Simulation summary

Q: What does DFT-r2SCAN give for interstitial F in amorphous InGaZnO4 of low density (5.53 g/cm³) (charge -1, as a fluoride ion, with F bonded to Ga at 2.00 Å, In at 2.20 Å) (remark: a learned potential made the glass)?
A: The highest defect-mode frequency in the harmonic, fixed-host approximation is 354 1/cm and the Bader charge of that F is -0.81 e.

Q: What does rev-vdW-DF2 give for the band of the N-H stretch of NH bonded to two Si (2 modes per cell) on amorphous Si₂N₂O with 1.7 NH₂/nm², 3.4 OH/nm² and 3.4 NH/nm² (A_cell = 1.2 nm²) (remark: such values missed their lab check in r2SCAN+rVV10; one small patch, and a learned potential made the glass)?
A: The intensity-weighted centroid of the harmonic frequencies is 3413 1/cm.

Task: estimate the DD-RSH-CAM result for the Pᵢ defect in YAl₃N₄ [Cm, No. 8] (atomically ordered alloy) (remark: the guest may have taken a host atom's site; this charge state isn't settled).
Answer: P–N nearest-neighbour bond length for charge +5 1.61 Å and P–N nearest-neighbour bond length for charge +4 1.61 Å

Task: estimate the HSE06-D3(BJ)//r2SCAN+rVV10 result for the reaction [C2F3O2]* + Mo(CO)6 → [C2F3O2]Mo(CO)5* + CO at a full inhibitor layer of CF3COOH (bound by CF3COOH + OH* → C2O2F3* + H2O; 3.6 per nm²) on non-crystalline Al₂O₃ with 7.2 surface OH groups per square nanometer (slab cell with a surface area of 1.11 nm²) (remark: not checked against measurements; an unconfirmed saddle; one patch of a glass that a learned potential made; the slab has a lower form).
Answer: apparent activation energy relative to the separated reactants 1.12 eV and activation barrier relative to the adsorbed state 1.66 eV

Task: estimate the harmonic transition-state theory on r2SCAN+rVV10//rev-vdW-DF2 result for the reaction Ta(NH)Cl* → Ta(NH)* + Cl* on N-terminated ε-TaN(10-11) (remark: the same calculation in rev-vdW-DF2 missed its lab check on barriers).
Answer: log10 of the forward rate constant in s⁻¹ at 200 °C 5.3, log10 of the forward rate constant in s⁻¹ at 300 °C 6.5, log10 of the forward rate constant in s⁻¹ at 400 °C 7.4 and log10 of the reverse rate coefficient in s⁻¹ per surface site at 300 °C, for unit coverages of the reacting species 9.5

Q: What does DFT-HSE06 give for O vacancy near the amorphous Al₂O₃/amorphous InGaZn₄O₇ interface (distance to interface 2 = 3.9 Å, in a-Al₂O₃, Al coordination number 4) (remark: one site in one model)?
A: The total spin magnetization in charge state +2 is 0.00 μB and the minimum Al–Al distance across the vacancy (q = +2) is 3.13 Å.

Q: What does DFT-r2SCAN give for LiNbO₃ [R3c, No. 161] (LiNbO₃-type, uniaxial tension along [0001], other stress components relaxed) (remark: past the first instability in r2SCAN)?
A: The Li-O bond length (most elongated bond of this type) under a tensile strain of 12.5% is 2.326 Å, the Li-O bond length (most elongated bond of this type) under a tensile strain of 15% is 2.391 Å, the Li-O bond length (most elongated bond of this type) under a tensile strain of 17.5% is 2.468 Å, the Li-O bond length (most elongated bond of this type) under a tensile strain of 20% is 2.570 Å, the Li-O bond length (most elongated bond of this type) under a tensile strain of 22.5% is 2.688 Å and the Li-O bond length (most elongated bond of this type) under a tensile strain of 25% is 2.787 Å.

Q: What does LAK on r2SCAN geometries give for an In atom (bonded to 6 O; 3.48 Å from the defect) at an O vacancy holding one H (charge -1; as H on metal; the missing O was bonded to 1 Ga and 2 Zn; nearest metals In at 1.6 Å, In at 1.8 Å, Zn at 1.9 Å, Zn at 3.5 Å and In at 3.6 Å) in a-InGaZnO (In:Ga:Zn = 5:1:3) (remark: such values missed their lab check, which had only other elements; a learned potential made the glass; it may ionize in a larger cell; metals trap two of the electrons, and in HSE06 such forms are almost never as stable as charge +1)?
A: The ¹¹⁵In C_Q is 259 MHz.

Q: What does PBE0-D3(BJ) give for the gas-phase reaction TaCl4(OMe) → TaCl4 + OMe?
A: The d(Ta-O) to the leaving ligand in the reactant is 1.842 Å, the total Wiberg-Mayer bond order to the dissociating ligand is 1.13, the relaxed force constant of the breaking bond is 469 N/m, the QTAIM charge of the leaving ligand in the reactant is -0.47 e and the electronic dissociation energy to unrelaxed fragments is 477 kJ/mol.

Task: estimate the optB88-vdW//PBE0-D3(BJ) result for the gas-phase reaction CH3CH(CH3)NC(CH3)NC(CH3)CH3 → CH3C(CH3)NC(CH3)NH + CH3CHCH2 (remark: the same calculation in ωB97M-V missed its lab check on main-group barriers).
Answer: ΔH‡(298 K), single step 234.9 kJ/mol

Task: estimate the r2SCAN+rVV10 result for a top Hf atom (originally bonded to 5 F and 1 O) carrying 2 NH3 on a-HfO₂ surface, F surface density 6.7 nm⁻² (A = 1.19 nm² per surface cell) (remark: a state may be metastable; one patch of a glass that a learned potential made; the surface is metastable, as it has a lower form).
Answer: QTAIM charge of the Hf atom 2.75 e, total Bader charge on the ligands 0.21 e, outward displacement of the Hf atom -0.19 Å, shortest hafnium–surface bond length 2.02 Å and number of remaining Hf–surface bonds 4

Q: What does transition-state theory on CCSD(T)//PBE0-D3(BJ) give for the gas-phase reaction WF6 + SiH4 → WHF5 + SiH3F (remark: not checked against measurements)?
A: The log10 of the pseudo-first-order rate coefficient (s⁻¹) at 200 °C under 100 Pa of the co-reactant is -9.8, the log10 of the pseudo-first-order rate coefficient (s⁻¹) at 300 °C under 100 Pa of the co-reactant is -7.5 and the log10 of the pseudo-first-order rate coefficient (s⁻¹) at 400 °C under 100 Pa of the co-reactant is -5.9.

Task: estimate the DFT-r2SCAN result for a Ga atom (bonded to 5 O; to 4 O without the defect; 3.11 Å from the defect) at an O vacancy (charge +2; the missing O was bonded to 1 In and 2 Ga; nearest metals Ga at 2.3 Å, Ga at 2.4 Å, In at 2.4 Å, Ga at 3.1 Å and Ga at 3.1 Å) in In-Ga-O in the amorphous phase (In:Ga at. ratio 2:1) (remark: such values missed their lab check; a learned potential made the glass; the structure isn't a minimum in HSE06; includes a lasting rearrangement of the glass).
Answer: nuclear quadrupole coupling constant C_Q of ⁷¹Ga 12.3 MHz and quadrupolar asymmetry parameter η_Q 0.69

Task: estimate the DFT-r2SCAN result for an Bi atom dissolved interstitially in amorphous Al₂O₃ (for q = +2, averaged over cells with only the lowest-energy site of each counted) (remark: a learned potential made the glass).
Answer: Q_B(Bi) 1.36 e and spin moment of the whole cell (N↑ − N↓) 1 μB

Task: estimate the r2SCAN+rVV10 result for the reaction RuCl2(CO)2* → RuCl2(CO)2(g) at the added Ru atom (originally bonded to 3 Ru) on Ru(0001) with one atom added on the surface (A = 1.57 nm² per surface cell) (remark: not checked against measurements; a state may be metastable; its electronic state is in doubt).
Answer: desorption energy of the volatile etch product 5.01 eV

Task: estimate the r2SCAN ΔSCF on r2SCAN+rVV10 geometries result for a Cl atom (in Cl3Si; bonded to Si) of reacted SiCl4 (split into Cl3Si (on O and Zr) and Cl (on Zr)) on bare monoclinic ZrO2(-111) (coverage 0.75 per nm²) (remark: not checked against measurements; other products may be lower).
Answer: ΔE_B(Cl 2p3/2) relative to Si-bonded Cl in SiCl₄ gas -1.06 eV, initial-state Cl 2p3/2 chemical shift referenced to Si-bonded Cl in the free SiCl₄ molecule -0.04 eV and final-state contribution to the Cl 2p3/2 core-level shift relative to Cl bonded to Si in gas-phase SiCl₄ -1.02 eV